compound & symmetry & case & method & result \\
\hline
hexagonal AlSi$_2$C$_2$N & P6$_3$mc, hexagonal & - & evGW0 from r²SCAN & evGW0 direct band gap 5.86 eV \\
orthorhombic ZrSc$_2$GeN & Cmcm, orthorhombic & - & r²SCAN & mass per unit volume 5.30 g/cc; cohesive energy 5.79 eV atom⁻¹; D(E$_F$) 0.621 per eV per atom \\
tetragonal Al$_3$Co$_2$ & I4/mmm, tetragonal & - & r²SCAN & shear modulus μ 101 GPa; Young's modulus (Y) 250 GPa \\
Rb5AlO4 & Pbca & - & r²SCAN & compression modulus 27 GPa \\
Hf5TiN5 & C2/m & - & r²SCAN & mean atomic volume 12.2 Å³/atom \\
tetragonal Ga$_5$ZnGe$_2$N$_8$ & P-42m, tetragonal & - & r²SCAN & mean atomic volume 11.6 Å³/atom \\
orthorhombic BeTi$_3$B$_5$ & Cmcm, orthorhombic & - & r²SCAN & compression modulus 234 GPa \\
orthorhombic RuZrY & Pnma, orthorhombic & spin-orbit: if heavy & r²SCAN & phonon-limited resistivity at room temperature along the most conductive direction (r2SCAN, with any spin-orbit correction) 59.33 micro-ohm cm; resistivity anisotropy ρ$_{max}$/ρ$_{min}$ (r2SCAN, with any spin-orbit correction) 3.13; phonon-limited resistivity at 77 K from the Ziman formula (r2SCAN, including any spin-orbit correction) 18.78 micro-ohm cm; phonon-limited TCR at room temperature (r2SCAN, including any SOC correction) 0.347 % per K; Drude relaxation time at room temperature (r2SCAN, with any spin-orbit correction) 6.3 fs; ħω_p (r2SCAN, incl. any SOC correction) 2.88 eV \\